Simulation summary

RPBE on rescaled rev-vdW-DF2 geometries gives B_Si in TiSi(210) (top surface layer, Si/Ti-terminated) (axes b < c < a) (remark: the same calculation in rev-vdW-DF2 missed its lab check on pure metals) a substitutional incorporation energy (B source: gaseous BH₃ minus 3/2 H₂, Si sink: crystalline Si) of 0.38 eV and an impurity segregation energy, E(this site) − E(same site type 5.0 Å deep) of 0.69 eV. HSE predicts that substitutional Mn on the Ga site in wurtzite gallium nitride [P6₃mc, no. 186] (charge +2, spin 1, about C3v symmetry, nucleus: Ga with 4 N at 1.94 to 1.95 Å, 5.51 Å from the atom with the most spin, mean of 3 alike) (remark: the isotropic part lacks core polarization) has an A_iso(⁶⁹Ga) of 1.02 MHz and an anisotropic part (A∥ − a_iso)/2 of the ⁶⁹Ga hyperfine interaction of 0.10 MHz.